DFT results

[r²SCAN] amorphous InGaZnO4 cooled from the melt at 270 K/ps, O atom (bonded to 3 In and 1 Zn; 3.04 Å from the defect) at an O vacancy holding two H (charge 0; as two H on metals; the missing O was bonded to 2 In, 1 Ga and 1 Zn; nearest metals Ga at 1.8 Å, In at 2.2 Å, In at 2.3 Å, Zn at 2.3 Å and In at 3.6 Å) (remark: not checked against measurements; a learned potential made the glass; with the core hole its sign may differ): initial-state O 1s core-level binding energy shift relative to the O average in the defect-free film = -0.16 eV, initial-state O 1s core-level binding energy shift relative to the same atom in the defect-free structure = 0.23 eV